Formula  Space group  Method  D$_{calc}$ [g cm⁻³]  Decomposition energy (negative if stable) [meV atom⁻¹]  Atomisation energy per atom [eV per atom]
Al$_{48}$ZrGe$_{11}$O$_{96}$  #12  r²SCAN  3.98  24  6.15